diffusion of the B interstitial or interstitialcy along the Σ5 (210)[001] symmetric tilt grain boundary in diamond-cubic Si (charge 0) was studied in PBEsol (remark: not checked against measurements), where its energy of the segregated defect minus that of the same defect in bulk Si equals -0.61 eV.